Computed values

PET-OMat-S (machine-learned potential) predicts that Ir2Rh4Al3Ge3 [Pmmm] has a shear modulus (VRH average) of 63.05 GPa, a Hill Young's modulus EH of 170.1 GPa, an isotropic Poisson ratio (VRH) of 0.349, a vL (polycrystal) of 5.041 km/s, a polycrystalline shear wave velocity of 2.426 km/s and a Debye temperature derived from elastic moduli of 335.8 K.
MACE-MPA-0 (machine-learned potential) predicts that Ba₂UCrO₆ [#225] has a shear modulus (VRH average) of 69.70 GPa, a Hill Young's modulus EH of 178.8 GPa, an isotropic Poisson ratio (VRH) of 0.283, a vL (polycrystal) of 5.570 km/s, a polycrystalline shear wave velocity of 3.066 km/s and a Debye temperature derived from elastic moduli of 414.4 K.
MACE-MPA-0 (machine-learned potential) predicts that Fe2CoNi [P-6m2] has a shear modulus (VRH average) of 31.05 GPa, a Hill Young's modulus EH of 86.88 GPa, a second-order elastic constant C11 of 188.4 GPa, a second-order elastic constant C12 of 152.7 GPa, a second-order elastic constant C13 of 85.02 GPa and a second-order elastic constant C33 of 270.9 GPa.
MACE-MPA-0+D3(BJ) (machine-learned potential) gives LiLa₂AuO₂Se₂ [#115] a shear modulus (VRH average) of 25.78 GPa, a Hill Young's modulus EH of 68.97 GPa, a second-order elastic constant C11 of 145.2 GPa, a second-order elastic constant C12 of 50.84 GPa, a second-order elastic constant C13 of 50.87 GPa and a second-order elastic constant C33 of 75.23 GPa.
MACE-MPA-0 (machine-learned potential) predicts that BaAu₃Cu₂ [#191] has a shear modulus (VRH average) of 23.44 GPa, a Hill Young's modulus EH of 63.19 GPa, a second-order elastic constant C11 of 84.86 GPa, a second-order elastic constant C12 of 50.47 GPa, a second-order elastic constant C13 of 62.16 GPa and a second-order elastic constant C33 of 123.5 GPa.
r²SCAN gives Mg₂Pb₂P₃As [#5] (on the lattice of Mg2Sn2P3As) a shear modulus (VRH average) of 22.98 GPa, a Hill Young's modulus EH of 61.81 GPa, an isotropic Poisson ratio (VRH) of 0.344, a vL (polycrystal) of 4.356 km/s and a polycrystalline shear wave velocity of 2.122 km/s.
PET-OMat-S (machine-learned potential) predicts that HfPt₃Si₄ [#6] has a shear modulus (VRH average) of 39.31 GPa, a Hill Young's modulus EH of 108.5 GPa, an isotropic Poisson ratio (VRH) of 0.380, a vL (polycrystal) of 4.291 km/s, a polycrystalline shear wave velocity of 1.887 km/s and a Debye temperature derived from elastic moduli of 249.3 K.
MACE-MPA-0 (machine-learned potential) gives RuPt₄Ni₃ [#139] a shear modulus (VRH average) of 96.58 GPa, a Hill Young's modulus EH of 255.6 GPa, a second-order elastic constant C11 of 338.6 GPa, a second-order elastic constant C12 of 200.4 GPa, a second-order elastic constant C13 of 195.1 GPa and a second-order elastic constant C33 of 315.1 GPa.